Computed values

Formula; Symmetry; Case; Functional; Remark; Result
ordered Mg0.5Zn0.5SiAs2; #82; substitutional Ag impurity at the Zn site; the study of a defect (r²SCAN, along one configuration coordinate); -; width of the defect's emission band at half its height, at 300 K 0.18 eV
intermetallic MoPd3Pt3; #176; (0001)-oriented surface; r2SCAN; on (0001), S next to Mo, H to Pt, at a higher saddle than the lowest, with the bond at 1.60 Å; transition-state energy for splitting H2S in r2SCAN -0.906 eV